r²SCAN+U run on NiMnSn2O6 in R-3 (remark: the magnetic order is undecided) finished: largest atomic moment = 4.20 μB, magnetisation = 0.00 T, lead of parallel spins over the best other order = -8 meV per magnetic atom
r²SCAN run on CuAl2PN4 in Pmn21 finished: bulk modulus = 213 GPa